DFT results

crystal, symmetry, functional, result
Au2Fr2P2Se6, "C2/m, monoclinic", r2SCAN+rVV10, zz component of the Au electric-field-gradient tensor in its principal axis system -49.1 ×10²¹ V/m²; Au-site field-gradient asymmetry parameter 0.11; magnitude of e²qQ/h at the Au site 650 MHz; highest-frequency Au NQR line 326 MHz
Hg2KCl5, "Cmcm, orthorhombic", r2SCAN+rVV10, zz component of the Hg electric-field-gradient tensor in its principal axis system 6.72 ×10²¹ V/m²; Hg-site field-gradient asymmetry parameter 0.72
AuMg3Ba, "P21/m, monoclinic", r²SCAN, zz component of the Au electric-field-gradient tensor in its principal axis system 21.6 ×10²¹ V/m²; Au-site field-gradient asymmetry parameter 0.94
Zn3Ir2Ca4, "C2/m, monoclinic", r²SCAN, zz component of the Ir electric-field-gradient tensor in its principal axis system 19.5 ×10²¹ V/m²; Ir-site field-gradient asymmetry parameter 0.61; magnitude of e²qQ/h at the Ir site 385 MHz; highest-frequency Ir NQR line 204 MHz
Bi3Pt3Sr, "P63/m, hexagonal", r2SCAN+rVV10, zz component of the Pt electric-field-gradient tensor in its principal axis system 23.9 ×10²¹ V/m²; Pt-site field-gradient asymmetry parameter 0.70
BaAu2SnS4, C2221, r2SCAN+rVV10, zz component of the Au electric-field-gradient tensor in its principal axis system -46.9 ×10²¹ V/m²; Au-site field-gradient asymmetry parameter 0.15
HgKCs2Br5, "Cmc21, orthorhombic", r2SCAN+rVV10, zz component of the Hg electric-field-gradient tensor in its principal axis system -6.36 ×10²¹ V/m²; Hg-site field-gradient asymmetry parameter 0.66
AlHfIr2, "P4/mmm, tetragonal", r²SCAN, zz component of the Ir electric-field-gradient tensor in its principal axis system 14.2 ×10²¹ V/m²; Ir-site field-gradient asymmetry parameter 0.65; magnitude of e²qQ/h at the Ir site 281 MHz; highest-frequency Ir NQR line 150 MHz; zz component of the Hf electric-field-gradient tensor in its principal axis system -12.0 ×10²¹ V/m²
Pd4Pt2B, Fddd, r²SCAN, zz component of the Pt electric-field-gradient tensor in its principal axis system 3.53 ×10²¹ V/m²; Pt-site field-gradient asymmetry parameter 0.80
PtRbSi, "Cmce, orthorhombic", r²SCAN, zz component of the Pt electric-field-gradient tensor in its principal axis system -21.2 ×10²¹ V/m²; Pt-site field-gradient asymmetry parameter 1
Ga4AuIr3La2, "P-4m2, tetragonal", r²SCAN, zz component of the Au electric-field-gradient tensor in its principal axis system 12.6 ×10²¹ V/m²; Au-site field-gradient asymmetry parameter 0.00
Pt2AuAl2, P4/mbm, r²SCAN, zz component of the Pt electric-field-gradient tensor in its principal axis system -9.83 ×10²¹ V/m²; Pt-site field-gradient asymmetry parameter 0.86; zz component of the Au electric-field-gradient tensor in its principal axis system 10.1 ×10²¹ V/m²; Au-site field-gradient asymmetry parameter 0.00; magnitude of e²qQ/h at the Au site 134 MHz; highest-frequency Au NQR line 66.9 MHz
AuPtGe3, "C2/m, monoclinic", r²SCAN, zz component of the Pt electric-field-gradient tensor in its principal axis system 13.5 ×10²¹ V/m²; Pt-site field-gradient asymmetry parameter 0.97; zz component of the Au electric-field-gradient tensor in its principal axis system -17.4 ×10²¹ V/m²; Au-site field-gradient asymmetry parameter 0.72; magnitude of e²qQ/h at the Au site 230 MHz; highest-frequency Au NQR line 125 MHz
CoSc3, "Cmcm, orthorhombic", r²SCAN, zz component of the Co electric-field-gradient tensor in its principal axis system 5.51 ×10²¹ V/m²; Co-site field-gradient asymmetry parameter 0.84; magnitude of e²qQ/h at the Co site 55.9 MHz; highest-frequency Co NQR line 11.1 MHz
Y2RhIrAl, Imm2, r²SCAN, zz component of the Ir electric-field-gradient tensor in its principal axis system -35.6 ×10²¹ V/m²; Ir-site field-gradient asymmetry parameter 0.70
Al2PtBa, "R-3m, rhombohedral", r²SCAN, zz component of the Pt electric-field-gradient tensor in its principal axis system 15.0 ×10²¹ V/m²; Pt-site field-gradient asymmetry parameter 0.00
In4AgPtSr2, "Amm2, orthorhombic", r²SCAN, zz component of the Pt electric-field-gradient tensor in its principal axis system -11.9 ×10²¹ V/m²; Pt-site field-gradient asymmetry parameter 0.94
AuMn7N2, "P4/mmm, tetragonal", r²SCAN, zz component of the Au electric-field-gradient tensor in its principal axis system -0.09 ×10²¹ V/m²; Au-site field-gradient asymmetry parameter 0.00; magnitude of e²qQ/h at the Au site 1.16 MHz; highest-frequency Au NQR line 0.580 MHz
Cu2Pt3Sr, "P6/mmm, hexagonal", r²SCAN, zz component of the Pt electric-field-gradient tensor in its principal axis system -26.6 ×10²¹ V/m²; Pt-site field-gradient asymmetry parameter 0.69
Al4AuNi2Co, "R-3m, rhombohedral", r²SCAN, zz component of the Au electric-field-gradient tensor in its principal axis system 3.42 ×10²¹ V/m²; Au-site field-gradient asymmetry parameter 0.00; magnitude of e²qQ/h at the Au site 45.3 MHz; highest-frequency Au NQR line 22.6 MHz
Ti6Nb5Au, Immm, r²SCAN, zz component of the Au electric-field-gradient tensor in its principal axis system -1.07 ×10²¹ V/m²; Au-site field-gradient asymmetry parameter 0.69; magnitude of e²qQ/h at the Au site 14.2 MHz; highest-frequency Au NQR line 7.63 MHz
Rb3AuF7, P4/mbm, r²SCAN, zz component of the Au electric-field-gradient tensor in its principal axis system 32.7 ×10²¹ V/m²; Au-site field-gradient asymmetry parameter 0.12; magnitude of e²qQ/h at the Au site 432 MHz; highest-frequency Au NQR line 217 MHz
Ir3Mg2P, "R-3m, rhombohedral", r²SCAN, zz component of the Ir electric-field-gradient tensor in its principal axis system -21.2 ×10²¹ V/m²; Ir-site field-gradient asymmetry parameter 0.35
CuPtY2, "P21/m, monoclinic", r²SCAN, zz component of the Pt electric-field-gradient tensor in its principal axis system -18.9 ×10²¹ V/m²; Pt-site field-gradient asymmetry parameter 0.41
Ho5Ir3, P63/mcm, r²SCAN, zz component of the Ir electric-field-gradient tensor in its principal axis system -11.3 ×10²¹ V/m²; Ir-site field-gradient asymmetry parameter 0.91; magnitude of e²qQ/h at the Ir site 223 MHz; highest-frequency Ir NQR line 126 MHz
AuVSc2N, "P4/mmm, tetragonal", r²SCAN, zz component of the Au electric-field-gradient tensor in its principal axis system 12.4 ×10²¹ V/m²; Au-site field-gradient asymmetry parameter 0.30; magnitude of e²qQ/h at the Au site 164 MHz; highest-frequency Au NQR line 83.3 MHz
SnIr2Si, "Pmmn, orthorhombic", r²SCAN, zz component of the Ir electric-field-gradient tensor in its principal axis system -21.3 ×10²¹ V/m²; Ir-site field-gradient asymmetry parameter 0.51; magnitude of e²qQ/h at the Ir site 421 MHz; highest-frequency Ir NQR line 219 MHz
Ir3GdB2, "P6/mmm, hexagonal", r²SCAN, zz component of the Ir electric-field-gradient tensor in its principal axis system 5.76 ×10²¹ V/m²; Ir-site field-gradient asymmetry parameter 0.23
BaAu3As3, Pm-3n, r2SCAN+rVV10, zz component of the Au electric-field-gradient tensor in its principal axis system 6.87 ×10²¹ V/m²; Au-site field-gradient asymmetry parameter 0.00; magnitude of e²qQ/h at the Au site 90.9 MHz; highest-frequency Au NQR line 45.4 MHz
Ga2AuCu4, "Immm, orthorhombic", r²SCAN, zz component of the Au electric-field-gradient tensor in its principal axis system -14.4 ×10²¹ V/m²; Au-site field-gradient asymmetry parameter 0.76; magnitude of e²qQ/h at the Au site 191 MHz; highest-frequency Au NQR line 104 MHz
Ir2La5Ge, "I4/mcm, tetragonal", r²SCAN, zz component of the Ir electric-field-gradient tensor in its principal axis system -12.3 ×10²¹ V/m²; Ir-site field-gradient asymmetry parameter 0.34; magnitude of e²qQ/h at the Ir site 243 MHz; highest-frequency Ir NQR line 124 MHz
Pt2Ni3Fe2, "C2/m, monoclinic", r²SCAN, zz component of the Pt electric-field-gradient tensor in its principal axis system 2.38 ×10²¹ V/m²; Pt-site field-gradient asymmetry parameter 0.79